First-principles data

HfNi5 [Cmmm] | rev-vdW-DF2 (remark: doubtful: the average over energy may be far from the value at the Fermi level itself, and can even change the other way) | DOS near EF (about ±0.2 eV) 0.996 states/eV per atom
ordered Ta0.5Nb0.5Bi [No. 25] | r2SCAN | atomic volume 23 A^3/atom
ordered In0.5Al1.5NAs [No. 156], +1% equibiaxial strain in (11-20) | PET-OMAD-S (machine-learned potential) | atomic volume 18 A^3/atom
TaW5 [No. 65] | EAM (force field) (remark: without LO-TO splitting) | ω_max(Γ) 226 cm-1
BaSrAg2S2Se [No. 8] | HSE12 | computed direct gap Eg,dir 2.278 eV
LiSc2BiO6 [No. 146] | BEEF-vdW | effective mass of electrons 0.79 mₑ
CaLaAuGa [No. 216] | PBEsol+SOC | DOS near EF (about ±0.2 eV) 0.659 states/eV per atom
FrScS2 [P63/mmc], on the lattice of FrScSe2 | PBEsol | computed electronic band gap 1.6 eV
ordered CaHf0.5Zr0.5As2 [No. 10] | HSE06 | atomic volume 23 A^3/atom
WTaAl2 [Cmmm] | rev-vdW-DF2 | DOS near EF (about ±0.2 eV) 0.600 states/eV per atom | average electron speed at the Fermi level 5.474 10⁵ m/s
WTe3Se8 [R-3m], at 4 GPa | r2SCAN+rVV10 | atomic volume 25 A^3/atom
SrCa2Sb2 [No. 164] | mBEEF | E_form -1.1 eV/atom